Calculated properties

* WRuCu₂O₆ (space group No. 2): r²SCAN volume 11.4 Å³ per atom
* Pt₂Ti (space group No. 11): r²SCAN density 15.95 g/cm³, cohesive energy 6.29 eV/atom, states at Fermi level 0.317 per eV per atom
* Ta3Nb2Ir15 (space group R-3m): r²SCAN energy of formation -0.72 eV per atom
* ReZrO₄ (space group No. 109): r²SCAN bulk modulus 236 GPa